{"formula": "cubic scandium oxide", "sg": "Ia-3, no. 206", "case": "substitutional F impurity at the O site (F_O)", "xc": "DD-RSH-CAM", "d_min(F–Sc), q = +1 [Å]": 2.18, "F displacement from the ideal lattice site, charge state +1 [Å]": 0.06, "d_min(F–Sc), q = 0 [Å]": 2.20, "F displacement from the ideal lattice site, charge state 0 [Å]": 0.05, "d_min(F–Sc), q = -1 [Å]": 2.08, "F displacement from the ideal lattice site, charge state -1 [Å]": 0.28}